Formula & Symmetry & Functional & Remark & Sn$_4$SSe$_2$Te–Ge$_4$SSe$_2$Te mixing energy (P4mm endmembers as reference) [meV per atom] \\
\hline
Ge5 S2 Se4 Sn3 Te2 & I4mm & LDA & doubtful: it includes the strain energy of another functional's geometry & -1.808 \\